DFT results

Crystal, Case, Method, Remark, ΔHr at 298 K [eV]
reaction Ru(dmpd)2(g) + 28 N2O(g) → Ru(s) + 14 CO2(g) + 11 H2(g) + 28 N2(g), "dmpd: 2,4-dimethylpentadienyl", ωB97M-V with measured sublimation enthalpies, this method missed its lab check, -83.39
overall ALD reaction Mo(CH2CHCHCH2)3(g) + 3 CH3CH(CH3)OH(g) → Mo(s) + 3 CH3C(CH3)O(g) + 6 C2H4(g), -, ωB97M(2) with measured sublimation enthalpies, the same calculation in ωB97M-V missed its lab check, 1.74